{"compound": "LaSbO3", "space_group": "R3m", "method": "DFT-PBEsol", "elastic constant C13 [GPa]": 36.47, "elastic constant C33 [GPa]": 34.70, "elastic constant C44 [GPa]": 11.51, "Poisson's ratio (Hill average)": 0.373, "longitudinal speed of sound in a polycrystal [km/s]": 3.711, "transverse speed of sound in a polycrystal [km/s]": 1.669}
{"compound": "ZnHgSn2O6", "space_group": "R3", "method": "DFT-PBEsol", "elastic constant C13 [GPa]": 113.7, "elastic constant C33 [GPa]": 220.9, "elastic constant C44 [GPa]": 68.43, "Poisson's ratio (Hill average)": 0.313, "longitudinal speed of sound in a polycrystal [km/s]": 5.689, "transverse speed of sound in a polycrystal [km/s]": 2.966}
{"compound": "ZnIr3", "space_group": "P-6m2, #187", "method": "DFT-PBEsol", "elastic constant C13 [GPa]": 193.4, "elastic constant C33 [GPa]": 495.2, "elastic constant C44 [GPa]": 99.42, "Poisson's ratio (Hill average)": 0.301, "longitudinal speed of sound in a polycrystal [km/s]": 5.030, "transverse speed of sound in a polycrystal [km/s]": 2.683}
{"compound": "NbCu2", "space_group": "P6/mmm", "method": "DFT-HSE06", "elastic constant C13 [GPa]": 76.63, "elastic constant C33 [GPa]": 418.8, "elastic constant C44 [GPa]": 58.20, "Poisson's ratio (Hill average)": 0.279, "longitudinal speed of sound in a polycrystal [km/s]": 5.688, "transverse speed of sound in a polycrystal [km/s]": 3.148}
{"compound": "HfBaLi2O4", "space_group": "I-42m, #121", "method": "PBEsol+U", "elastic constant C13 [GPa]": 41.78, "elastic constant C33 [GPa]": 110.1, "elastic constant C44 [GPa]": 18.78, "Poisson's ratio (Hill average)": 0.328, "longitudinal speed of sound in a polycrystal [km/s]": 4.384, "transverse speed of sound in a polycrystal [km/s]": 2.218}
{"compound": "Ga3Al3P2As4", "space_group": "P3m1", "method": "DFT-PBEsol", "elastic constant C13 [GPa]": 35.32, "elastic constant C33 [GPa]": 160.1, "elastic constant C44 [GPa]": 34.29, "Poisson's ratio (Hill average)": 0.263, "Vickers hardness (empirical estimate) [GPa]": 6.418, "longitudinal speed of sound in a polycrystal [km/s]": 5.661}
{"compound": "Ba3SSe2", "space_group": "P-3m1, #164", "method": "DFT-PBEsol", "elastic constant C13 [GPa]": 31.33, "elastic constant C33 [GPa]": 63.85, "elastic constant C44 [GPa]": 32.68, "Poisson's ratio (Hill average)": 0.263, "longitudinal speed of sound in a polycrystal [km/s]": 3.879, "transverse speed of sound in a polycrystal [km/s]": 2.200}
{"compound": "Mo2InTlO8", "space_group": "P-3m1, #164", "method": "DFT-PBEsol", "elastic constant C13 [GPa]": 20.36, "elastic constant C33 [GPa]": 36.89, "elastic constant C44 [GPa]": 10.67, "Poisson's ratio (Hill average)": 0.320, "longitudinal speed of sound in a polycrystal [km/s]": 3.419, "transverse speed of sound in a polycrystal [km/s]": 1.759}
{"compound": "Zr2SSe3", "space_group": "P-3m1", "method": "BEEF-vdW", "elastic constant C13 [GPa]": 3.16, "elastic constant C33 [GPa]": 15.11, "elastic constant C44 [GPa]": 3.50, "Poisson's ratio (Hill average)": 0.223}
{"compound": "ScAsO3", "space_group": "R3m, #160", "method": "DFT-PBEsol", "elastic constant C13 [GPa]": 54.59, "elastic constant C33 [GPa]": 93.62, "elastic constant C44 [GPa]": 22.07, "Poisson's ratio (Hill average)": 0.346, "longitudinal speed of sound in a polycrystal [km/s]": 5.809, "transverse speed of sound in a polycrystal [km/s]": 2.815}
{"compound": "ordered Na0.5Li1.5Te", "space_group": "P-4m2, #115", "method": "DFT-PBEsol", "elastic constant C13 [GPa]": 16.13, "elastic constant C33 [GPa]": 43.67, "elastic constant C44 [GPa]": 14.25, "Poisson's ratio (Hill average)": 0.260, "longitudinal speed of sound in a polycrystal [km/s]": 3.650, "transverse speed of sound in a polycrystal [km/s]": 2.080}
{"compound": "Ni2Pt3Ru", "space_group": "P3m1, #156", "method": "DFT-PBEsol", "elastic constant C13 [GPa]": 195.1, "elastic constant C33 [GPa]": 379.0, "elastic constant C44 [GPa]": 49.16, "largest spin moment on one atom [μB]": 0.787, "Poisson's ratio (Hill average)": 0.366, "longitudinal speed of sound in a polycrystal [km/s]": 4.745}
{"compound": "AgLiCl2", "space_group": "P-4m2, #115", "method": "DFT-PBEsol", "elastic constant C13 [GPa]": 28.25, "elastic constant C33 [GPa]": 32.11, "elastic constant C44 [GPa]": 7.86, "Poisson's ratio (Hill average)": 0.423, "longitudinal speed of sound in a polycrystal [km/s]": 3.260, "transverse speed of sound in a polycrystal [km/s]": 1.191}
{"compound": "InYSe2", "space_group": "R-3m, #166", "method": "DFT-r2SCAN", "elastic constant C13 [GPa]": 25.46, "elastic constant C33 [GPa]": 73.17, "elastic constant C44 [GPa]": 23.42, "Poisson's ratio (Hill average)": 0.256, "longitudinal speed of sound in a polycrystal [km/s]": 3.721, "transverse speed of sound in a polycrystal [km/s]": 2.131}
{"compound": "GaSrPO", "space_group": "P3m1, #156", "method": "DFT-PBEsol", "elastic constant C13 [GPa]": 43.68, "elastic constant C33 [GPa]": 107.8, "elastic constant C44 [GPa]": 37.71, "Poisson's ratio (Hill average)": 0.272, "longitudinal speed of sound in a polycrystal [km/s]": 5.371, "transverse speed of sound in a polycrystal [km/s]": 3.007}
{"compound": "Be2SrPAs", "space_group": "I4mm, #107", "method": "DFT-PBEsol", "elastic constant C13 [GPa]": 36.59, "elastic constant C33 [GPa]": 122.8, "elastic constant C44 [GPa]": 24.91, "Poisson's ratio (Hill average)": 0.275, "longitudinal speed of sound in a polycrystal [km/s]": 5.431, "transverse speed of sound in a polycrystal [km/s]": 3.026}
{"compound": "CsIBr2 (cesium dibromoiodide)", "space_group": "R-3m, #166", "method": "DFT-PBEsol", "elastic constant C13 [GPa]": 3.95, "elastic constant C33 [GPa]": 23.50, "elastic constant C44 [GPa]": 4.77, "Poisson's ratio (Hill average)": 0.284, "longitudinal speed of sound in a polycrystal [km/s]": 1.964, "transverse speed of sound in a polycrystal [km/s]": 1.079}
{"compound": "AlPd2Zr2Sb", "space_group": "I-42d, #122", "method": "DFT-PBEsol", "elastic constant C13 [GPa]": 97.72, "elastic constant C33 [GPa]": 195.1, "elastic constant C44 [GPa]": 66.79, "Poisson's ratio (Hill average)": 0.304, "longitudinal speed of sound in a polycrystal [km/s]": 5.309, "transverse speed of sound in a polycrystal [km/s]": 2.818}
{"compound": "Zn4MgSSe4", "space_group": "R3m, #160", "method": "DFT-PBEsol", "elastic constant C13 [GPa]": 38.49, "elastic constant C33 [GPa]": 114.8, "elastic constant C44 [GPa]": 19.71, "Poisson's ratio (Hill average)": 0.325, "longitudinal speed of sound in a polycrystal [km/s]": 4.520, "transverse speed of sound in a polycrystal [km/s]": 2.304}
{"compound": "GaTiSr2N", "space_group": "P4/mmm, #123", "method": "DFT-PBEsol", "elastic constant C13 [GPa]": 31.57, "elastic constant C33 [GPa]": 217.3, "elastic constant C44 [GPa]": 45.25, "largest spin moment on one atom [μB]": 0.577, "Drude plasma energy (mean over directions) [eV]": 2.553, "Drude plasma energy (in the basal plane) [eV]": 1.818}
{"compound": "AuBaAs", "space_group": "P-6m2, #187", "method": "DFT-PBEsol", "elastic constant C13 [GPa]": 27.99, "elastic constant C33 [GPa]": 83.14, "elastic constant C44 [GPa]": 26.25, "Poisson's ratio (Hill average)": 0.271, "longitudinal speed of sound in a polycrystal [km/s]": 3.472, "transverse speed of sound in a polycrystal [km/s]": 1.945}
{"compound": "Co5NiTi", "space_group": "P4/mmm, #123", "method": "DFT-PBEsol", "elastic constant C13 [GPa]": 171.2, "elastic constant C33 [GPa]": 203.2, "elastic constant C44 [GPa]": 89.00, "largest spin moment on one atom [μB]": 1.545, "Poisson's ratio (Hill average)": 0.382}
{"compound": "La2FeNiO6", "space_group": "R-3", "method": "DFT-PBEsol", "elastic constant C13 [GPa]": 132.9, "elastic constant C33 [GPa]": 300.7, "elastic constant C44 [GPa]": 55.21, "largest spin moment on one atom [μB]": 2.036, "Poisson's ratio (Hill average)": 0.400, "longitudinal speed of sound in a polycrystal [km/s]": 5.750}
{"compound": "Sc3Co2Ga", "space_group": "P4/mmm", "method": "DFT-HSE06", "elastic constant C13 [GPa]": 52.37, "elastic constant C33 [GPa]": 160.1, "elastic constant C44 [GPa]": 80.16, "largest spin moment on one atom [μB]": 1.649, "Poisson's ratio (Hill average)": 0.182, "longitudinal speed of sound in a polycrystal [km/s]": 5.948}
{"compound": "TlYSe2", "space_group": "P6_3/mmc, #194", "method": "DFT-PBEsol", "elastic constant C13 [GPa]": 30.13, "elastic constant C33 [GPa]": 81.26, "elastic constant C44 [GPa]": 26.01, "Poisson's ratio (Hill average)": 0.270, "longitudinal speed of sound in a polycrystal [km/s]": 3.378, "transverse speed of sound in a polycrystal [km/s]": 1.896}
{"compound": "IrLiK2Cl6", "space_group": "I4/m, #87", "method": "DFT-r2SCAN", "elastic constant C13 [GPa]": 21.94, "elastic constant C33 [GPa]": 37.01, "elastic constant C44 [GPa]": 8.89, "Poisson's ratio (Hill average)": 0.334, "longitudinal speed of sound in a polycrystal [km/s]": 3.490, "transverse speed of sound in a polycrystal [km/s]": 1.742}
{"compound": "Sr5SSe4", "space_group": "I4/mmm", "method": "DFT-PBEsol", "elastic constant C13 [GPa]": 15.41, "elastic constant C33 [GPa]": 109.6, "elastic constant C44 [GPa]": 22.23, "Poisson's ratio (Hill average)": 0.234, "longitudinal speed of sound in a polycrystal [km/s]": 4.404, "transverse speed of sound in a polycrystal [km/s]": 2.594}
{"compound": "Fr2NbSeCl5", "space_group": "I4mm", "method": "DFT-PBEsol", "elastic constant C13 [GPa]": 7.80, "elastic constant C33 [GPa]": 14.96, "elastic constant C44 [GPa]": 5.89, "Poisson's ratio (Hill average)": 0.290, "longitudinal speed of sound in a polycrystal [km/s]": 1.985, "transverse speed of sound in a polycrystal [km/s]": 1.079}
{"compound": "MnSi2 (manganese disilicide)", "space_group": "P4/mmm, #123", "method": "DFT (LDA)", "elastic constant C13 [GPa]": 122.2, "elastic constant C33 [GPa]": 430.7, "elastic constant C44 [GPa]": 121.7, "largest spin moment on one atom [μB]": 0.003, "Poisson's ratio (Hill average)": 0.252, "longitudinal speed of sound in a polycrystal [km/s]": 8.441}
{"compound": "Be2LiNaP2", "space_group": "P-3m1, #164", "method": "DFT-PBEsol", "elastic constant C13 [GPa]": 15.85, "elastic constant C33 [GPa]": 53.02, "elastic constant C44 [GPa]": 24.93, "Poisson's ratio (Hill average)": 0.191, "longitudinal speed of sound in a polycrystal [km/s]": 7.483, "transverse speed of sound in a polycrystal [km/s]": 4.623}
{"compound": "AuScTe2", "space_group": "R-3m, #166", "method": "BEEF-vdW", "elastic constant C13 [GPa]": 31.21, "elastic constant C33 [GPa]": 147.7, "elastic constant C44 [GPa]": 3.28, "Poisson's ratio (Hill average)": 0.380}
{"compound": "InCsO2", "space_group": "R-3m, #166", "method": "PBEsol+D3", "elastic constant C13 [GPa]": 45.31, "elastic constant C33 [GPa]": 169.1, "elastic constant C44 [GPa]": 34.48, "Poisson's ratio (Hill average)": 0.284, "longitudinal speed of sound in a polycrystal [km/s]": 4.707, "transverse speed of sound in a polycrystal [km/s]": 2.586}